Simulation summary

Compound & System & Theory & Remark & Result \\
\hline
Pca2_1 HfO$_{2}$ (111) slab in vacuum (5 cation layers) & polar axis c, with 1 × (O²⁻ added on the positive face and O²⁻ taken off on the negative face) per 45 Å² cell & r2SCAN+rVV10 & not checked against measurements; the k-mesh can miss a band edge & ionization energy I at the face with positive polarization charge 6.38 eV; ionization energy of the negative polar surface 5.53 eV; electron affinity E$_{vac}$ − E$_{C}$ on the side with positive bound polarization charge 2.72 eV; electron affinity E$_{vac}$ − E$_{C}$ on the side with negative bound polarization charge 1.87 eV; theoretical E$_{gap}$ (counting any surface states) 3.6 eV \\
free-standing (111) slab of monoclinic (P21/c) Hf$_{0.5}$Zr$_{0.5}$O$_{2}$ with 2 cation layers & Hf and Zr in alternate planes, with 4 H2O taken up on each face per 49 Å² cell & r2SCAN+rVV10 & not checked against measurements; sensitive to the arrangement of H; the k-mesh can miss a band edge & IP (surface with the higher vacuum level) 6.56 eV; ionisation energy I measured to the lower of the slab's two vacuum levels 6.40 eV; E$_{EA}$ on the high-vacuum-level side of the film 1.88 eV; electron affinity χ at the face with the lower vacuum level 1.72 eV; theoretical E$_{gap}$ (counting any surface states) 4.7 eV \\
slab model of the tetragonal ZrO$_{2}$ (101) surface (P42/nmc, free-standing, 2 cation layers) & indexed on a 3.6 × 3.6 × 5.2 Å cell, with 4 H2O taken up on each face per 45 Å² cell & one-shot HSE06 on r2SCAN+rVV10 orbitals and geometries & this method missed its lab check; sensitive to the arrangement of H; the k-mesh can miss a band edge & bulk-referenced ionization potential (average of the two surfaces) 6.74 eV \\